DFT results

compound	symmetry	system	method	remark	result
wurtzite GaN	P63mc	interstitial H next to interstitial N, charge +1, C1 symmetry, local vibrational mode: the 3rd highest of 7, mainly a stretch of N-N	r2SCAN	-	share of the mode's kinetic energy (on the defect's N) 0.51; share of the mode's kinetic energy (on an N 1.34 Å from the defect's N) 0.48; angle of the motion from the c axis (for the defect's N) 58 degrees
interstitial H in amorphous In-Ga-Zn oxide (In:Ga:Zn = 3:2:1)	-	-	HISS	a learned potential made the glass; the activation energy is too high, to judge by measurements	standard deviation over samples of the long-range migration barrier from the deepest site (charge +1) 0.19 eV
wurtzite GaN with Mg on 16.7% of the cation sites and Zr on 16.7% of the cation sites	-	(0001) film at -2% biaxial strain, one quasi-random Ga32Mg8Zr8N48 cell	PBEsol	not checked against measurements	static permittivity perpendicular to c (at fixed strain) 11.06; static permittivity along c (at fixed strain) 13.14
SiH2Cl2* ⟶ SiH2Cl* + Cl* at the Si-terminated (011) facet of PtSi (lattice constants b < a < c)	-	-	harmonic transition-state theory on RPBE//rev-vdW-DF2	-	log10 of the backward rate constant in s⁻¹ (300 °C, per site at unit coverages) -4.8; log10 of the reaction probability per collision from the gas (300 °C) -11.4
CH3O adsorbed on Si-terminated MnP-type RhSi(011) (axes b < a < c)	-	-	optB88-vdW//rev-vdW-DF2	the same calculation in rev-vdW-DF2 missed its lab check	formation energy (against CH4(g), H2O(g) and H2(g)) -0.30 eV
HfO2:(Al,Nb) in the polar Pca2₁ phase, on 3.12% and 3.12% of cation sites respectively	-	zero stress, single Hf30AlNbO64 SQS, homogeneous polarization switching via Pbcm, O ions crossing the cation planes	r2SCAN+rVV10	not checked against measurements	switching barrier 159.9 meV per formula unit; energy of the reversed state relative to the start, with the dopants left in place -1.8 meV per formula unit; spontaneous polarization (half the charge switched along c) 70.7 μC/cm²
Br⁻ + TiClBr dissociation channel of isolated TiClBr2⁻	-	-	ωB97M-V//ωB97X-D3(BJ)	not checked against measurements	dissociation energy at 0 K 2.73 eV
unsupported 6-cation-layer Hf0.5Zr0.5O2 (001) slab cleaved from the tetragonal P42/nmc phase	-	indexing basis (a, b, c) = (3.6, 3.6, 5.2) Å, interleaved Hf and Zr planes, 1×2 surface mesh, both faces bare	LDA on r2SCAN+rVV10 geometries	not checked against measurements; it may have no barrier to the lower form; only metastable	surface energy (mean of both faces) 1.70 J/m2; energy relative to the bulk monoclinic (P21/c) phase 538.8 meV per cation; magnitude of the difference between its faces' vacuum levels 0.00 eV
vapor-phase SiH2 insertion into a bond of HfF4 producing Hf(SiH2F)F3	-	-	ωB97X-D3(BJ)	-	reaction entropy at 298 K and 1 bar -128.4 J/(mol K); zero-point contribution to the reaction enthalpy 15.8 kJ/mol
interstitial Sb in amorphous Si3N4	-	mean over the most stable site of each cell	r2SCAN	not checked against measurements; a learned potential made the glass; the guest binds to a flaw of the glass in some cells	transition level above valence band (+3/+2) 0.89 eV; transition level above valence band (+2/+1) 0.92 eV; transition level above valence band (+1/0) 1.68 eV; transition level above valence band (0/-1) 1.95 eV
polar o-Hf0.5Zr0.5O2 with 6.25% of the cations replaced by Sr and 3.12% of the O sites left vacant as compensation	-	film orientation (001), biaxial strain -2%, alloy model: one Hf15Zr15Sr2O62 SQS, domain state: single, tensor axes: 1 = long axis, 3 = P direction from the fluorite reference	r2SCAN+rVV10	not checked against measurements; functionals disagree widely	piezoelectric constant d33,f of a clamped film (along its normal) -2.90 pm/V
gas-phase DI channel e⁻ + (CH2SiH3)2 → 2e⁻ + SiH3CHCH2SiH3⁺ + H	-	parent molecule: 1,4-disilabutane	r2SCAN-D4//ωB97X-D3(BJ)	not checked against measurements	thermochemical threshold energy at 0 K 10.93 eV
one Sb atom filling a single Ti vacancy 1.0 Å beneath the Si-terminated (111) facet of TiSi2 (C54)	-	off-site relaxation of Sb, indices for a cell with a < b < c	RPBE on rescaled rev-vdW-DF2 geometries	the same calculation in rev-vdW-DF2 missed its lab check on pure metals; the clean surface is partly reconstructed	substitution energy (Sb taken from gaseous SbH3 minus 3/2 H2, Ti returned to solid Ti) 0.95 eV; segregation energy (from the like site 4.7 Å deep, negative if this site is favored) -2.99 eV
glassy AlN	-	reaction Al-N + H2 → Al-H + H-N of one molecule with one Al-N bond, one representative scissile bond (1.97 Å), attacked Al centre bound to 4 N, leaving-group N bound to 4 Al at 89°, 107° and 112° to the scissile bond	rev-vdW-DF2 on r2SCAN+rVV10 geometries	the same calculation in r2SCAN+rVV10 missed its lab check on reaction energies; a learned potential made the glass; other bonds change too; the search is unsure in glasses with a metal	reaction energy (from the free gas and the empty glass, negative if favourable) 0.98 eV
alpha-quartz SiO2	P3_221	Al substituting for Si next to F in an interstitial position, charge +1, spin 1/2, about C1 symmetry, nucleus: O with 2 Si at 1.60 to 1.63 Å, 2.52 Å from the atom with the most spin	r2SCAN on HSE06 geometries	a lower, rearranged state exists; HSE06, which gave the structure, may spread the hole too far; in a test radical the isotropic part was over 25% off the all-electron value	isotropic ¹⁷O hyperfine coupling a -15.4 MHz; axial ¹⁷O hyperfine coupling b (A∥ = a + 2b) -18.2 MHz
I41/amd TiO2 (anatase) as a freestanding (001) slab 6 cation layers thick	-	2×2 supercell, 3 H2O adsorbed on each surface per 57 Å² cell	r2SCAN on r2SCAN+rVV10 geometries	not checked against measurements; sensitive to the arrangement of H	magnitude of the difference between its faces' vacuum levels 0.00 eV